Hf6PtZn5 (#71)
functional: r2SCAN
ħω_p: 2.54 eV
square root of the mean-square Fermi velocity: 2.52 ×10⁵ m/s
interconnect figure of merit ρλ: 20.7 ×10⁻¹⁶ Ω m²
plasma frequency along the direction where it is lowest: 2.21 eV
highest plasma frequency ω_p in any direction: 2.83 eV
figure of merit ρλ along the optimal transport axis: 17.9 ×10⁻¹⁶ Ω m²

La3Pd2Zn2Si4 (#71)
functional: r2SCAN
ħω_p: 2.62 eV
square root of the mean-square Fermi velocity: 3.57 ×10⁵ m/s
interconnect figure of merit ρλ: 28.5 ×10⁻¹⁶ Ω m²
plasma frequency along the direction where it is lowest: 2.02 eV
highest plasma frequency ω_p in any direction: 2.89 eV
figure of merit ρλ along the optimal transport axis: 20.2 ×10⁻¹⁶ Ω m²